Simulation summary

According to rev-vdW-DF2, Si(ads) on Ru(0001) has a shortest adsorbate-to-substrate Si–Ru bond distance of 2.36 angstrom.